{"compound": "Ba2CdO3", "space_group": "No. 164", "method": "DFT-r2SCAN", "remark": "doubtful: two programs disagree under PBEsol", "formation enthalpy [eV/atom]": -2.22}
{"compound": "Pt3STe3Se2", "space_group": "R3", "method": "SCAN+rVV10", "density of electronic states g(E) within roughly 0.4 eV on either side of the Fermi level [states/eV per atom]": 0.286}
{"compound": "In2LiNaTe4", "space_group": "No. 82", "method": "PET-OMAD-S+D3(BJ) (machine-learned potential)", "formation enthalpy [eV/atom]": -0.46}
{"compound": "Cs2Rb6Se3Te", "space_group": "No. 42", "method": "DFT-PBEsol", "isotropic aggregate VP [km s⁻¹]": 2.518, "transverse sound velocity vt of the polycrystalline aggregate [km s⁻¹]": 1.308, "θD^el [K]": 122.2}
{"compound": "As2La2O2PdZn", "space_group": "No. 115", "system": "+2.4% (110) biaxial strain", "method": "DFT-HSE06", "atomic volume [Å^3/atom]": 19.4}
{"compound": "In2Si2O7 (indium pyrosilicate)", "space_group": "No. 14", "method": "DFT-HSE06", "calculated minimum direct band gap [eV]": 4.749}
{"compound": "Mn5RuSc4Sn2", "space_group": "No. 12", "method": "PET-OMat-S (machine-learned potential)", "bulk modulus [GPa]": 49}
{"compound": "AlGaPoTe4", "space_group": "No. 82", "method": "PET-MAD-S 1.6 (machine-learned potential)", "remark": "without LO-TO splitting", "top zone-centre optical mode [cm⁻¹]": 335}